Computed values

Crystal; Space group; System; Theory; Remark; Result
β-Ga2O3; C2/m; aluminum-magnesium pair (AlGa–MgGa), most stable geometry for each charge state; HSE06; not checked against measurements; "lowest principal value of the elastic dipole (positive if it expands the crystal) (charge -1, Fermi level at the valence band top) -0.9 eV; middle principal value of the elastic dipole (positive if it expands the crystal) (charge -1, Fermi level at the valence band top) -0.5 eV; highest principal value of the elastic dipole (positive if it expands the crystal) (charge -1, Fermi level at the valence band top) 0.0 eV"
alpha-Al2O3; -; fluorine-lanthanum pair (FO–LaAl), most stable geometry for each charge state; HSE06; not checked against measurements; "lowest principal value of the elastic dipole (positive if it expands the crystal) (charge +1, Fermi level at the valence band top) 25.3 eV; middle principal value of the elastic dipole (positive if it expands the crystal) (charge +1, Fermi level at the valence band top) 33.0 eV; highest principal value of the elastic dipole (positive if it expands the crystal) (charge +1, Fermi level at the valence band top) 34.9 eV"
tetragonal ZrSiO4; I41/amd; aluminum-nitrogen pair (AlSi–NO), most stable geometry for each charge state; DD-r²SCAN; "the supercell may bias an open shell's anisotropy; not checked against measurements"; "lowest principal value of the elastic dipole (positive if it expands the crystal) (charge +3, Fermi level at the valence band top) 1.0 eV; middle principal value of the elastic dipole (positive if it expands the crystal) (charge +3, Fermi level at the valence band top) 11.6 eV; highest principal value of the elastic dipole (positive if it expands the crystal) (charge +3, Fermi level at the valence band top) 21.2 eV"
orthorhombic Si2N2O; Cmc21; phosphorus-phosphorus pair (PSi–PSi), most stable geometry for each charge state; r²SCAN; "the pair may not be bound; not checked against measurements"; "lowest principal value of the elastic dipole (positive if it expands the crystal) (charge +2, Fermi level at the valence band top) -16.6 eV; middle principal value of the elastic dipole (positive if it expands the crystal) (charge +2, Fermi level at the valence band top) -14.3 eV; highest principal value of the elastic dipole (positive if it expands the crystal) (charge +2, Fermi level at the valence band top) -11.1 eV"